Computed values

(11-20) BaMgAuAg surface in R3m, d_slab = 9.5 Å
functional: r2SCAN+SOC
electronic density of states near the Fermi level (within about 0.2 eV): 0.505 states/eV per atom

Pd6Cu2Ge in P-62m, (10-10) surface, 12.5 Å film
functional: r2SCAN+D3(BJ)+SOC
electronic density of states near the Fermi level (within about 0.2 eV): 0.430 states/eV per atom

(001) Rh4InSn6 surface in I-42m, d_slab = 9.7 Å
functional: r2SCAN
remark: doubtful
electronic density of states near the Fermi level (within about 0.2 eV): 0.437 states/eV per atom

(110) Ti5WCo4 surface in P4/mmm, d_slab = 6.4 Å
functional: r2SCAN+rVV10
electronic density of states near the Fermi level (within about 0.2 eV): 0.848 states/eV per atom

(100) LaRhAsO surface in P4/nmm, d_slab = 8.2 Å
functional: PBEsol
electronic density of states near the Fermi level (within about 0.2 eV): 0.224 states/eV per atom

Y4ZnC2Bi in P-6m2, (11-20) surface, 9.1 Å film
functional: optPBE-vdW
electronic density of states near the Fermi level (within about 0.2 eV): 0.366 states/eV per atom

HfCrSi in Pnma, (010) surface, 5.1 Å film
functional: r2SCAN+rVV10
remark: doubtful: the run may have ended in a false, metastable or unconverged electronic or spin state
electronic density of states near the Fermi level (within about 0.2 eV): 0.775 states/eV per atom
spin polarization near the Fermi level: 27.18 %
largest local magnetic moment (spin contribution): 3.275 μ_B

Rh5Zn, (101)-cut slab, slab thickness ca. 10 Å, Miller indices {331} referred to the underlying cubic lattice
functional: PBEsol
electronic density of states near the Fermi level (within about 0.2 eV): 1.354 states/eV per atom

Rh4Ni in I4/mmm
functional: HSE12s
electronic density of states near the Fermi level (within about 0.2 eV): 0.766 states/eV per atom

(001) Ba2InO4 surface in I4/mmm, d_slab = 19.8 Å
functional: SG4
electronic density of states near the Fermi level (within about 0.2 eV): 1.283 states/eV per atom

CaAg2Zn2 in I4/mmm
functional: vdW-DF3-opt1
electronic density of states near the Fermi level (within about 0.2 eV): 0.439 states/eV per atom

Mo5Al3 in I4/mcm, (001) surface, 4.4 Å film
functional: r2SCAN
electronic density of states near the Fermi level (within about 0.2 eV): 0.845 states/eV per atom